Computed values

| formula | space group | theory | remark | calculated bandgap [eV] |
|---|---|---|---|---|
| C16H16NO2Ru | P-1 | HSE06 | - | 3.43 |
| InCrWO6 | P-31c | r2SCAN+U | - | 2.10 |
| AlW2MoO8 | P2/c | HSE06 | - | 1.55 |
| C₈H₁₀F₂N₆O₃ | P1̄ | HSE06 | - | 3.96 |
| RbTcF5 | C2/c | HSE06 | - | 3.43 |
| Zr2PtN | Cmcm | r2SCAN | - | 0.00 |
| Nb₂TaSc₃C₆ | C2/m | HSE06 | - | 0.00 |
| LaBaO₂Cl | P4mm | r2SCAN+rVV10 | - | 3.49 |
| ScLi₃F₆ | P3̄c1 | r2SCAN | - | 7.55 |
| PuCdCsTe₃ | Cmcm | r2SCAN+rVV10 | - | 0.48 |
| Ru₂ErBa₃O₉ | P6₃/mmc | HSE06 | 4f levels left out | 1.59 |
| PuAg₃Cl₆ | R3̄ | HSE06 | - | 3.36 |
| CuBi₂SbO₆ | P2₁/c | HSE06 | - | 2.88 |
| Ga₂Au₄Cu | R3̄m | r2SCAN | - | 0.00 |
| Fe(SeO4)F | C2/c | HSE06 | - | 3.94 |
| Ga₄Pd₃Sr | P4/mmm | r2SCAN | - | 0.00 |
| C₁₈H₂₀N₆O₆ | P1̄ | HSE06 | - | 4.02 |
| SnScTlF₆ | P3 | r2SCAN | - | 4.90 |
| Tl2Mg2Mo3O12 | P213 | r2SCAN | - | 4.31 |